bare, unpassivated (0001) surface of the α polymorph of Al2O3, C atom (bonded to O and 2 C) of intact adsorbed hexafluoroacetylacetone (enol), 0.73 nm⁻² coverage / PBEsol ΔSCF on r²SCAN+rVV10 geometries (remark: its lab check passed, but had no case like this; at best metastable, as a reacted form is lower; a bond of the surface opens) / core-level C 1s binding energy (from the vacuum level of the adsorbate-free surface, calibrated to one measured line): 292.36 eV
(101) face of alpha-cristobalite SiO2 carrying 4.9 hydroxyls per square nanometre as single silanols, C atom (in C4H11NSi; bonded to 3 H and Si) of the adsorbed product of the step O-SiMe2(NMe2)* + H → O-SiMe(NMe2)(CH2)* + H2 (earlier: SiMe2(NMe2)2 binds at O-H and loses NMe2 as HNMe2), 0.61 nm⁻² coverage / PBEsol ΔSCF on r²SCAN+rVV10 geometries (remark: its lab check passed, but had no case like this; the product may have lower forms) / core-level C 1s binding energy (from the vacuum level of the adsorbate-free surface, calibrated to one measured line): 289.98 eV
Ru(0001), with a quarter layer of O in hcp hollows (2×2), C atom (in C6H18N3Ti; bonded to 3 H and N; one of 6 alike) of the adsorbed product of the step Ti(NMe2)4 → Ti(NMe2)3* + NMe2*, coverage 0.99 per nm² / r²SCAN ΔSCF on r²SCAN+rVV10 geometries (remark: its lab check passed, but had no case like this; the product may have lower forms; the hole is probably overscreened in this small cell; a charge-transfer final state, so the main line may lie higher) / core-level C 1s binding energy (from the Fermi level, calibrated to one measured line): 286.02 eV
a-HfO2 with OH coverage of 6.7 nm⁻², C atom (bonded to 3 H and Si; one of 2 alike) of intact adsorbed SiMe2(NMe2)2, 0.84 nm⁻² coverage / r²SCAN ΔSCF on r²SCAN+rVV10 geometries (remark: its lab check passed, but had no case like this; one small patch, and a learned potential made the glass) / core-level C 1s binding energy (from the vacuum level of the adsorbate-free surface, calibrated to one measured line): 288.66 eV
bare Mo(110) slab, C atom (in C4H10AlO; bonded to H, O and 2 C) of reacted AlMe2(OiPr) (split into C4H10AlO (on Mo) and CH3 (on Mo)), 0.89 nm⁻² coverage / PBEsol ΔSCF on r²SCAN+rVV10 geometries (remark: its lab check passed, but had no case like this; other products may be lower) / core-level C 1s binding energy (from the Fermi level, calibrated to one measured line): 286.69 eV